Computed values

| formula | system | functional | remark | E_act (adsorbed reactants → TS) [eV] | E(TS) − E(separated reactants) [eV] | maximum energy increase from any state to any later state along the reaction path, counting desorption [eV] |
|---|---|---|---|---|---|---|
| fluorinated β-Ga2O3(010), with 2.9 terminal F and 8.7 bridging F per nm² | etch step *GaF3 + *O + HF(g) + H2O(g) → *GaF3-F + *O-H + H2O(g) (HF splitting its H-F bond over GaF3 and O, with H2O as the proton's relay), 1.37 nm² cell | RPBE//r²SCAN+rVV10 | not checked against measurements; a barrierless path may exist; a higher saddle may lie on the way; the saddle covers only a later part of the step; the surface is metastable, as it has a lower form | 0.61 | -0.66 | 0.97 |